DFT results

According to B3LYP-D4/C-PCM, the fifth transition state in the aqueous cleavage of the Si-N bond of SiF3-N(SiH3)2 (a cluster model of silicon nitride) by H2PO4⁻ (3 further explicit waters, etchant at 1 mol/L, associative path; at this point: H transfer) (remark: the vibrations don't confirm a saddle) has a Si-N distance (bond to the leaving group) of 1.984 Å.
According to B3LYP-D4/C-PCM, the second intermediate for Si-N bond breaking in silicon nitride wet etching (cluster model Si(NH₂)₃-NHSi(NH₂)₃, aqueous, H2O attack assisted by H₃PO₄) (3 further explicit waters, etchant at 1 mol/L, associative path; at this point: adduct) has a Si-N distance (bond to the leaving group) of 1.775 Å, a Si-O distance (new bond) of 1.762 Å and an angle between the new bond and the bond to the leaving group of 97 degrees.
At the B3LYP-D4/C-PCM level, the third intermediate in the aqueous cleavage of the Si-N bond of SiH(NH2)2-NHSiH3 (a cluster model of hydrogen-rich nitride or polysilazane) by H3PO4 (3 further explicit waters, etchant at 1 mol/L, associative path; at this point: adduct) shows a Si-N distance (bond to the leaving group) of 1.832 Å.
At the ωB97X-D3(BJ) level, the transition state of the gas-phase reaction MoOF4 + Si(NH2)(OSiH3)3 → Mo(OSi(OSiH3)3)(NH2)F4 (singlet path; second reactant: a molecular model of an amino group on oxide; surface modeled: silicon oxynitride) shows a Si-N distance (breaking bond) of 2.27 Å, a Si-N Mayer bond order (breaking bond) of 0.42, a Mo-N distance (forming bond) of 2.02 Å, a Mo-N Mayer bond order (forming bond) of 0.98, a Si-O distance (forming bond) of 1.73 Å and a Si-O Mayer bond order (forming bond) of 0.79.
According to B3LYP-D4/C-PCM, the first intermediate in the aqueous cleavage of the Si-N bond of Si(NH2)(OH)2-NH2 (a cluster model of silicon nitride) by acid hydrolysis with H3O⁺ (3 further explicit waters, etchant at 1 mol/L, associative path; at this point: adduct) has a Si-N distance (bond to the leaving group) of 1.940 Å.
According to B3LYP-D4/C-PCM, the fourth intermediate in the aqueous cleavage of the Si-N bond of Si(NH2)2(OH)-NHSiH3 (a cluster model of silicon nitride) by F⁻ with NH4⁺ (3 further explicit waters, etchant at 1 mol/L, its parts already together, associative path; at this point: adduct) has a Si-N distance (bond to the leaving group) of 1.978 Å, a Si-F distance (new bond) of 1.664 Å and an angle between the new bond and the bond to the leaving group of 86 degrees.
According to PBE0-D3(BJ), gaseous SiI3N(C(CH3)(NCH(CH3)2))(CH(CH3)2) has a Si-N distance of 1.81 Å, a shortest Si-I distance of 2.490 Å and a longest Si-I distance of 2.56 Å.
At the B3LYP-D4/C-PCM level, the second intermediate in the aqueous cleavage of the Si-N bond of SiH-NH at a corner of the cage Si4(NH)6, whose other corners bear H (a cluster model of silicon nitride) by F⁻ (3 further explicit waters, etchant at 1 mol/L, associative path; at this point: adduct) shows a Si-N distance (bond to the leaving group) of 2.152 Å, a Si-F distance (new bond) of 1.717 Å and an angle between the new bond and the bond to the leaving group of 171 degrees.
At the B3LYP-D4/C-PCM level, the second intermediate for Si-N bond breaking in silicon nitride wet etching (cluster model Si(NHSiH₃)₂F-NHSiH₃, aqueous, H2O attack assisted by H₂SO₄) (3 further explicit waters, etchant at 1 mol/L, its parts already together, associative path; at this point: adduct) shows a Si-N distance (bond to the leaving group) of 1.844 Å, a Si-O distance (new bond) of 1.788 Å and an angle between the new bond and the bond to the leaving group of 90 degrees.
According to B3LYP-D4/C-PCM, transition state 2 of the Si(OH)₃-NHSi(CH₃)₃ + HF₂⁻ reaction in aqueous solution (Si–N scission, cluster model of SiCN) (3 further explicit waters, etchant at 1 mol/L, associative path; at this point: Si-N breaks) has a Si-N distance (bond to the leaving group) of 2.356 Å and a magnitude of the imaginary frequency of 134 cm-1.
At the B3LYP-D4/C-PCM level, the third intermediate in the aqueous cleavage of the Si-N bond of Si(NH2)F2-NH2 (a cluster model of silicon nitride) by HF (3 further explicit waters, etchant at 1 mol/L, associative path; at this point: adduct) shows a Si-N distance (bond to the leaving group) of 1.926 Å, a Si-O distance (new bond) of 1.617 Å and an angle between the new bond and the bond to the leaving group of 90 degrees.
At the B3LYP-D4/C-PCM level, the transition state of the second step of aqueous silicon–nitrogen bond cleavage by HF₂⁻ in the silicon nitride model compound Si(OH)₃–N(SiH₃)₂ (3 further explicit waters, etchant at 1 mol/L, associative path; at this point: H transfer) shows a Si-N distance (bond to the leaving group) of 1.932 Å and a magnitude of the imaginary frequency of 643 cm-1.